First-principles data

| formula | symmetry | system | experiment | functional | remark | formation energy from the elements [eV atom⁻¹] |
|---|---|---|---|---|---|---|
| Co2Pt2CuNi | Pmn21 | 2 + 2 superlattice | - | PET-OMat-S (machine-learned potential) | - | -0.06 |
| NiAuZn2 | P4/mmm | - | - | PBE | - | -0.20 |
| Y2Al2SiGe | C2/m | 2 + 2 superlattice | - | rSCAN | doubtful: it includes the strain energy of another functional's geometry | -0.72 |
| WGe2 | I4/mmm | - | - | r2SCAN+D3(BJ) | - | 0.07 |
| TaNbC2 | Pmm2 | - | - | MACE-MPA-0 (machine-learned potential) | - | -0.23 |
| cubic SrZrO3 | - | - | SrZrO3 (Pnma): formation enthalpy = -1767.3 kJ/mol (298 K) | MACE-MPA-0 (machine-learned potential) | - | -3.35 |
| MgZnCd2O4 | Pmma | 2 + 2 superlattice | - | PBEsol | - | -1.47 |
| CoNiPd | P3m1 | - | - | PET-OMat-S (machine-learned potential) | - | 0.07 |
| CsVBr3 | P63/mmc | - | - | RPBE | not the ground state; doubtful: it includes the strain energy of another functional's geometry | -1.50 |
| NbWCN | Pmm2 | - | - | PBEsol | - | -0.77 |
| TiVMo2N4 | P-6m2 | 2 + 2 superlattice | - | PBEsol | - | -1.12 |
| NaLiTi4O6 | P-3m1 | 1 + 1 superlattice | - | PBE | - | -2.49 |